DFT results

[r2SCAN+rVV10] Li₃Y₃TiTe₈ (R3̄m, rhombohedral): heat of formation = -1.35 eV/atom
[r2SCAN+rVV10] KTl₂UBr₈ (P2/m, monoclinic): heat of formation = -1.31 eV/atom
[r²SCAN] Hf₅MnRh₄ (P4/mmm, tetragonal): heat of formation = -0.74 eV/atom
[r²SCAN] Am₄Zr₃O₁₂ (P1̄, triclinic): heat of formation = -3.49 eV/atom
[r²SCAN] RhCu₅Zn₆ (Cmmm, orthorhombic): heat of formation = -0.17 eV/atom
[r²SCAN] Y6CN2S2 (C2/m): heat of formation = -1.62 eV/atom
[r²SCAN] GaAl (I41/amd): heat of formation = 0.10 eV/atom
[r²SCAN] Ti₂CoB₂ (P4/mbm, tetragonal): heat of formation = -0.79 eV/atom
[r2SCAN+rVV10] La₄SbTe₃ (Cmmm, orthorhombic): heat of formation = -1.79 eV/atom
[r²SCAN] MgTi₂Ir₂CuAl₂ (P4̄m2, tetragonal): heat of formation = -0.71 eV/atom
[r²SCAN] Sc₂TiInN (P4/mmm, tetragonal): heat of formation = -1.16 eV/atom
[r2SCAN+U] Ba₅V₅O₁₄ (C2, monoclinic): heat of formation = -2.90 eV/atom
[r2SCAN+U] K₂ZnCoF₆ (Fm3̄m, cubic): heat of formation = -2.77 eV/atom
[r²SCAN] Sc₅MgIn₃ (P6₃/mcm, hexagonal): heat of formation = -0.46 eV/atom
[r2SCAN+rVV10] C₈H₈HoNO₉ (P1̄, triclinic): heat of formation = -1.05 eV/atom
[r²SCAN] NbFeAl (Amm2, orthorhombic): heat of formation = -0.30 eV/atom